Simulation summary

We ran DFT-PBEsol on WSnO5 (space group Pm) (shear strain of +3% between the [001] and [010] directions) and found that its distance from tungsten to the closest atom in its first coordination shell is 1.801 Å and its maximum first-shell W–neighbour separation r_max is 2.045 Å.

We ran DFT-PBE on tungsten(VI) oxide (space group P4/nmm) (-3% (110) biaxial strain) (remark: doubtful) and found that its distance from tungsten to the closest atom in its first coordination shell is 1.753 Å.